intermetallic TiNiZn3 in Pm-3m, No. 221 / r2SCAN / bulk modulus 135 GPa